4H-SiC (P63mc), Mg on Si's site next to Si on C's site, in its lowest form at each charge | DFT-HSE06 (remark: a charge isn't stable at this strain; not checked against measurements) | Fermi level above E$_V$ at which the stable charge state changes between +3 and 0, with -2% biaxial strain in the (001) plane 1.402 eV
gallium(III) nitride (GaN), nearest-neighbor In$_{Ga}$–Be$_{Ga}$ pair, charge 0, spin 1/2, about C1 symmetry, nucleus: Ga with 4 N at 1.93 to 1.96 Å, 1.94 Å from the atom with the most spin | PBEsol on HSE06 geometries (remark: the isotropic part lacks core polarization) | ⁶⁹Ga isotropic hyperfine coupling -70.9 MHz | Ga-69 dipolar hyperfine constant A$_{dip}$ (A∥ = A$_{iso}$ + 2A_dip) -1.33 MHz
Zr diffusion in bulk Ru | DFT-r2SCAN (remark: this method missed its lab check) | energy penalty for substitutional occupancy by Zr relative to its most stable state there 0.00 eV | substitutional zirconium–ruthenium vacancy pair energy relative to the most stable zirconium state there 2.40 eV
BH$_2$OC(CH$_3$)(CHC(CH$_3$)(O))* → acac* + BH$_2$* on Rh(111), acac: acetylacetonate | r2SCAN+rVV10//rev-vdW-DF2 (remark: the same calculation in rev-vdW-DF2 missed its lab check; a lower, chelated state may have been missed; the slab's lower magnetic state isn't used) | energy barrier for the surface reaction from the adsorbed initial state 0.59 eV
bare monoclinic HfO2(-111), Zr atom (in Cl3Zr; bonded to 3 Cl, and to 2 O of the surface) of the adsorbed product of the step ZrCl4 → ZrCl3* + Cl*, coverage 0.76 per nm² | PBEsol ΔSCF on r2SCAN+rVV10 geometries (remark: not checked against measurements; the product may have lower forms; less sure for a transition metal in a compound) | XPS chemical shift of Zr 3d5/2 vs. Zr bonded to 4 Cl in ZrCl$_4$(g) -1.77 eV
bare bixbyite Y2O3(111), recoil ejection of O from the surface, highest-lying O (3 O-Y bonds to the surface) kicked 25° from the outward normal at a random open azimuth, 1.94 nm² in-plane cell, 0 K | PBEsol on r2SCAN geometries (remark: not checked against measurements) | unrelaxed removal energy of neutral O (all atoms fixed) 9.88 eV
H interstitial near the amorphous Al$_2$O$_3$/amorphous SiO$_2$ interface, 4.3 Å from interface 2 in a-SiO$_2$, bonded to 1 O for q = +1 and to 1 Si for q = -1 | HISS (remark: one site in one model; a metastable level in HSE06; its rebonding leaves an atom further out short of a bond; the H stays a proton, with its electrons on the stack's own atoms; the same calculation in HSE06 missed its lab check) | (0/-1) charge transition level above the a-Al$_2$O$_3$ VBM 4.23 eV
amorphous In-Zn oxide (In:Zn = 5:1), O atom (bonded to 3 In and 1 Zn; 3.60 Å from the defect) at an O vacancy (charge 0; the missing O was bonded to 1 In and 2 Zn; nearest metals Zn at 1.6 Å, Zn at 1.6 Å, In at 1.8 Å, In at 3.1 Å and In at 3.6 Å) | HSE06 on r2SCAN geometries (remark: such values missed their lab check; a learned potential made the glass) | oxygen-17 quadrupolar coupling C_Q 2.66 MHz
reaction Rh(CH2CHCH2)(CO)2* → Rh(CH2CCH2)(CO)2* + H* on Si-terminated MnP-type RhSi(011) (axes b < a < c) precovered with 12.6 H per nm², slab area 1.58 × 10⁻¹⁴ cm² per cell | r2SCAN+rVV10//rev-vdW-DF2 (remark: the same calculation in rev-vdW-DF2 missed its lab check on clean surfaces' barriers; the layer rearranges into a higher form than its reference, and a lower one may exist; the barrier may be too low, as DFT didn't follow the whole path) | energy barrier for the surface reaction from the adsorbed initial state 2.13 eV | TS energy vs. gas-phase reactant 0.29 eV | coverage-induced shift of the transition-state energy from its clean-surface value, both relative to the gas phase 1.48 eV
8-formula-unit perovskite CaTiO$_3$ cell containing 2 Er in place of Ti and 1 vacant O site, most favorable arrangement found, cell and ions relaxed, space group P1, referred to pseudo-cubic axes a ≤ b ≤ c | DFT-PBEsol (remark: not checked against measurements; the cell is polar, so this may be a frozen ferroelectric's response; includes local shifts around the defects) | ionic contribution to the polarization based on formal charges 20.2 μC cm⁻²
K_W substitutional defect in amorphous W$_{50}$Si$_{20}$N$_{30}$, mean of the per-site values | PBEsol on r2SCAN geometries (remark: not checked against measurements; a learned potential made the glass; the glass settled further at some sites) | substitutional energy with respect to bulk potassium and bulk tungsten 3.52 eV
SiO$_2$/GaN (polar faces), N atom (bonded to 1 Si at 1.83 Å and 3 Ga at 1.93 to 1.96 Å; 3.1 Å from the defect's centre; 0.7 Å into the GaN from the interface at the N face (000-1) of GaN) at an N dangling bond (backed by three Ga) with O in place of the N (charge 0; 1.1 Å into the GaN from the interface at the N face (000-1) of GaN) in a stack | r2SCAN ΔSCF on HSE06 geometries (remark: atoms' shifts narrowly missed their lab check; one small model of the interface) | defect-induced shift in the N 1s binding energy of the same atom 0.09 eV